First-principles data

Task: estimate the r2SCAN result for tetragonal Rh$_2$PtSn intermetallic (P4/mmm).
Answer: lattice constant a 4.003 Å and lattice constant c 3.860 Å

Q: What does PBEsol give for a slab model of the (010) surface of PdNiSn intermetallic (approximately 9 Å thick, indexed in the unit cell of the ordered structure)?
A: The lattice constant a is 3.912 Å, the lattice constant b is 6.321 Å, the mean distance to the nearest neighbour is 2.562 Å and the height between the outermost atoms is 7.724 Å.